Calculated properties

[SevenNet-l3i5 (machine-learned potential)] AuPtFe₂ (space group P4/mmm, no. 123) (remark: without LO-TO splitting): highest optical phonon frequency at Γ = 286 cm⁻¹
[DFT-PBEsol] Ta4CN3 (space group P-6m2) (remark: without LO-TO splitting): highest optical phonon frequency at Γ = 693 cm⁻¹
[DFT-PBEsol] Zn₄Ca₃ (space group Immm, no. 71) (remark: without LO-TO splitting): highest optical phonon frequency at Γ = 194 cm⁻¹
[DFT-PBEsol] Cu₃NiPt (space group Imm2, no. 44) (remark: without LO-TO splitting): highest optical phonon frequency at Γ = 256 cm⁻¹
[DFT-PBEsol] Al₄Cu₃Ir₄Mo (space group C2, no. 5) (remark: without LO-TO splitting): highest optical phonon frequency at Γ = 393 cm⁻¹
[DFT-PBEsol] Al₂Ga₃InP₆ (space group C2, no. 5) (remark: without LO-TO splitting): highest optical phonon frequency at Γ = 440 cm⁻¹
[DFT-PBEsol] Y5PtSe4 (space group I4/mmm) (remark: without LO-TO splitting): highest optical phonon frequency at Γ = 211 cm⁻¹
[DFT-PBEsol] rubidium silver bismuth chloride (Rb₂AgBiCl₆) (space group I4/m, no. 87) (remark: without LO-TO splitting): highest optical phonon frequency at Γ = 264 cm⁻¹
[SevenNet-0 (machine-learned potential)] ZnCu₅Mg₄ (space group P4/mmm, no. 123) (remark: without LO-TO splitting): highest optical phonon frequency at Γ = 272 cm⁻¹
[DFT-PBEsol] MoZr₂Si₆ (space group C222, no. 21) (remark: without LO-TO splitting): highest optical phonon frequency at Γ = 400 cm⁻¹
[EAM (force field)] MoPt3Cu2 (space group P4/mmm) (remark: without LO-TO splitting): highest optical phonon frequency at Γ = 224 cm⁻¹
[Stillinger-Weber (force field)] Zn₃Cd₂Se₂Te₃ (space group Cm, no. 8) (remark: without LO-TO splitting): highest optical phonon frequency at Γ = 304 cm⁻¹
[PET-OMat-S (machine-learned potential)] CdRb₂SbH (space group P2₁/m, no. 11) (remark: without LO-TO splitting): highest optical phonon frequency at Γ = 1165 cm⁻¹
[PET-MAD-S 1.6 (machine-learned potential)] Pb₈Te (space group I4/mmm, no. 139) (remark: without LO-TO splitting): highest optical phonon frequency at Γ = 71 cm⁻¹
[MACE-MPA-0 (machine-learned potential)] NbWMo2 (space group F-43m) (remark: without LO-TO splitting): highest optical phonon frequency at Γ = 238 cm⁻¹
[MEAM (force field)] Ag3Cu2 (space group I4/mmm) (remark: without LO-TO splitting): highest optical phonon frequency at Γ = 207 cm⁻¹